| compound | space group | expt. | method | remark | heat of formation [eV atom⁻¹] |
|---|---|---|---|---|---|
| Li₂HfWO₆ | R3, #146 | - | vdW-DF-cx | - | -2.78 |
| Cd5S3SeTe | Imm2 | - | MACE-MPA-0 (machine-learned potential) | - | -0.59 |
| GeBi₃SbSe₇ | P3m1, #156 | - | rev-vdW-DF2 | - | -0.35 |
| BaTm₂MnO₅ | I4/mcm, #140 | - | PBE+U | - | -3.28 |
| Sr₂NbSnO₆ | P4/m, #83 | - | MACE-MPA-0 (machine-learned potential) | - | -2.63 |
| TiSi₂O₆ | C2, #5 | - | MS2 | doubtful: it includes the strain energy of another functional's geometry | -2.95 |
| TiWN₂ | P6̄m2, #187 | - | PET-OMAD-S (machine-learned potential) | - | -1.21 |
| Sn₂SbS₂Br₃ | Cmc2₁, #36 | - | DFT-PBE | doubtful: it includes the strain energy of another functional's geometry | -0.57 |
| Pd₄GeSi | P6̄, #174 | - | DFT-PBEsol | - | -0.67 |
| YSi2 | P6/mmm | - | MACE-MPA-0 (machine-learned potential) | - | -0.54 |
| WMoN₂ | Pnnm, #58 | - | PET-OMat-S (machine-learned potential) | - | -0.38 |
| delta-Al3Ni2 | P-3m1 | formation enthalpy = -67.5 kcal/mol (298 K) | r2SCAN+rVV10 | doubtful: it includes the strain energy of another functional's geometry | -0.63 |
| IrCo₅ | C2/m, #12 | - | DFT (LDA) | doubtful: it includes the strain energy of another functional's geometry | 0.06 |
| SrTiO₃ | P4/mbm, #127 | SrTiO3 (Pm-3m): formation enthalpy = -1672.4 kJ/mol (298 K) | DFT (LDA) | doubtful: it includes the strain energy of another functional's geometry | -3.58 |
| BaSrHf₂O₆ | Imm2, #44 | - | MACE-MPA-0+D3(BJ) (machine-learned potential) | - | -3.62 |
| Ni₂CoPd | P4/mmm, #123 | - | PET-OMat-S (machine-learned potential) | - | 0.02 |
| MgMnO₃ | Pm3̄m, #221 | - | DFT-PBE | - | -1.68 |
| Li₂TaNbO₆ | C2/c, #15 | - | DFT-r2SCAN | doubtful: it includes the strain energy of another functional's geometry | -2.77 |
| ZrTi2PdSi4 | Pm | - | rSCAN | doubtful: it includes the strain energy of another functional's geometry | -0.61 |
| Cd₄S₂SeTe | Pmmm, #47 | - | PET-OMAD-S (machine-learned potential) | - | -0.40 |
| NiCu₈Sb₃ | I4̄m2, #119 | - | DFT-PBEsol | - | 0.06 |
| NbPdSi₂ | Pmma, #51 | - | DFT-PBEsol | - | -0.52 |
| LiAgPtSn | F-43m | - | MACE-MPA-0 (machine-learned potential) | - | -0.44 |
| Ti3VSi4 | Pmmm | - | DFT-PBEsol | - | -0.55 |
| Pb2SSe | R-3m | - | rSCAN | doubtful: it includes the strain energy of another functional's geometry | -0.69 |
| Sr₂HfTiO₆ | Pmm2, #25 | - | LAK | doubtful: it includes the strain energy of another functional's geometry | -3.61 |
| CoCu₃ | Cmmm, #65 | - | MS2 | doubtful: it includes the strain energy of another functional's geometry | 0.06 |
| Ti3ReS7Te | P3m1 | - | r2SCAN+rVV10 | doubtful: it includes the strain energy of another functional's geometry | -1.08 |
| Mg2Cl3Br | P-6m2 | - | DFT-r2SCAN | - | -1.86 |
| Co₄NiSi₁₀ | C2/m, #12 | - | PET-OMat-S (machine-learned potential) | - | -0.44 |
| MnFeO₃ | R3c, #161 | - | DFT-r2SCAN | doubtful: it includes the strain energy of another functional's geometry | -1.79 |
| Pb₂ZrHfO₆ | Amm2, #38 | - | DFT-PBEsol | - | -2.61 |